Computed values

Zn8P2SeS3Br2 (space group #1) by the study of doping limits (r2SCAN, against HSE06's band edges) -> n-type Fermi-level limit below E_C 1.14 eV, p-type doping limit above the VBM 1.00 eV, lower of the n-type and p-type doping limits 1.00 eV